Simulation summary

| crystal | case | functional | remark | result |
|---|---|---|---|---|
| silanol-terminated SiO2 (α-cristobalite, (101) face) with 4.9 single ≡Si–OH sites per nm² | surface O atom (bonded to Si, and to Sn of the adsorbate; 0.3 Å below the adsorbate-free surface's top heavy atom) beside the adsorbed product of the step Sn-O-H* + Hf(NMe2)4 → Sn-O-Hf(NMe2)3* + HNMe2 (earlier: SnCl4 binds at O-H and loses Cl as HCl, then H2O replaces the grafted group's Cl with OH, releasing HCl (three times)), coverage 0.61 × 10¹⁴ cm⁻² | r2SCAN ΔSCF on r2SCAN+rVV10 geometries | its lab check passed, but had no case like this; the product may have lower forms | BE(O 1s) relative to E_vac of the surface prior to adsorption (single-line experimental calibration) 536.79 eV; O 1s relative binding energy (substrate line set to zero) -1.19 eV; O 1s core-level shift excluding final-state screening, relative to the same line of the substrate -0.57 eV; final-state component of the O 1s CLS (referenced to the substrate line) -0.62 eV |
| hydroxylated monoclinic HfO2(-111), with 2.3 terminal OH and 2.3 bridging OH per nm² | surface O atom (bonded to Hf, and to Zr of the adsorbate; accepting an H bond from O; level with the adsorbate-free surface's top heavy atom) beside the adsorbed product of the step O-H* + Zr(NMe2)4 → O-Zr(NMe2)3* + HNMe2, coverage 0.76 per nm² | PBEsol ΔSCF on r2SCAN+rVV10 geometries | its lab check passed, but had no case like this; the product may have lower forms | BE(O 1s) relative to E_vac of the surface prior to adsorption (single-line experimental calibration) 535.08 eV; O 1s relative binding energy (substrate line set to zero) -0.27 eV |
| bare α-Al2O3(0001) | surface O atom (bonded to H and 3 Al; 0.1 Å below the adsorbate-free surface's top heavy atom) beside reacted HF (split into F (on Al) and H (on O)), coverage 0.73 per nm² | PBEsol ΔSCF on r2SCAN+rVV10 geometries | its lab check passed, but had no case like this; other products may be lower | BE(O 1s) relative to E_vac of the surface prior to adsorption (single-line experimental calibration) 538.00 eV; O 1s relative binding energy (substrate line set to zero) 2.53 eV |